Computed values

r2SCAN+rVV10 predicts that CoGeTe₃ (space group R-3) has an electron affinity of the monolayer of 4.40 eV, a layer thickness d (between outermost atomic centres) of 3.13 Å, a monolayer strain on release from the crystal of -0.3 %, a layer-to-layer distance in the crystal of 6.66 Å and a closest atomic contact between neighboring layers of 4.11 Å.
r2SCAN+rVV10 predicts that bismuth(III) selenide (Bi₂Se₃) (space group R-3m) has an electron affinity of the monolayer of 4.99 eV, a layer thickness d (between outermost atomic centres) of 7.00 Å, a monolayer strain on release from the crystal of -0.4 %, a layer-to-layer distance in the crystal of 9.78 Å and a closest atomic contact between neighboring layers of 3.69 Å.
r2SCAN+rVV10 gives SbAtBr₂ (space group C2/m) an electron affinity of the monolayer of 3.96 eV, a layer thickness d (between outermost atomic centres) of 3.72 Å, a layer-to-layer distance in the crystal of 6.65 Å and a closest atomic contact between neighboring layers of 3.91 Å.
r2SCAN+rVV10 gives palladium ditelluride (PdTe₂) (space group P-3m1) an electron affinity of the monolayer of 4.49 eV, a layer thickness d (between outermost atomic centres) of 2.80 Å, a monolayer strain on release from the crystal of -2.3 %, a layer-to-layer distance in the crystal of 5.16 Å and a closest atomic contact between neighboring layers of 3.36 Å.
r2SCAN+rVV10 gives NaAg₂IrBr₈ (space group P-1) an electron affinity of the monolayer of 6.35 eV, a layer thickness d (between outermost atomic centres) of 3.29 Å, a layer-to-layer distance in the crystal of 5.91 Å and a closest atomic contact between neighboring layers of 3.52 Å.
r2SCAN+rVV10 gives cadmium telluromolybdate (CdMoTeO₆) (space group P-42₁m) an electron affinity of the monolayer of 4.71 eV, a layer thickness d (between outermost atomic centres) of 7.75 Å, a monolayer strain on release from the crystal of 0.0 %, a layer-to-layer distance in the crystal of 8.99 Å and a closest atomic contact between neighboring layers of 2.99 Å.
r2SCAN+rVV10 gives Lu₂Te₅O₁₃ (space group P-1) an electron affinity of the monolayer of 2.18 eV, a layer thickness d (between outermost atomic centres) of 10.69 Å, a layer-to-layer distance in the crystal of 10.40 Å and a closest atomic contact between neighboring layers of 2.66 Å.
r2SCAN+rVV10 predicts that YI3 (space group R-3) has an electron affinity of the monolayer of 3.49 eV, a layer thickness d (between outermost atomic centres) of 3.51 Å, a monolayer strain on release from the crystal of 0.5 %, a layer-to-layer distance in the crystal of 6.94 Å and a closest atomic contact between neighboring layers of 4.23 Å.
r2SCAN+rVV10 gives IrBrCl₂ (space group C2/m) an electron affinity of the monolayer of 4.00 eV, a layer thickness d (between outermost atomic centres) of 2.78 Å, a layer-to-layer distance in the crystal of 5.74 Å and a closest atomic contact between neighboring layers of 3.62 Å.
r2SCAN+rVV10 predicts that Pd₂PtI₆ (space group C2/m) has an electron affinity of the monolayer of 4.67 eV, a layer thickness d (between outermost atomic centres) of 3.31 Å, a layer-to-layer distance in the crystal of 4.50 Å and a closest atomic contact between neighboring layers of 3.45 Å.
r2SCAN+rVV10 gives RbTl₂F₃ (space group Pmc2₁) an electron affinity of the monolayer of 2.12 eV, a layer thickness d (between outermost atomic centres) of 8.26 Å, a layer-to-layer distance in the crystal of 10.36 Å and a closest atomic contact between neighboring layers of 3.76 Å.
r2SCAN+rVV10 gives Ac2MgN2I2 (space group I4/mmm) an electron affinity of the monolayer of 2.94 eV, a layer thickness d (between outermost atomic centres) of 6.93 Å, a monolayer strain on release from the crystal of -0.3 %, a layer-to-layer distance in the crystal of 9.75 Å and a closest atomic contact between neighboring layers of 4.18 Å.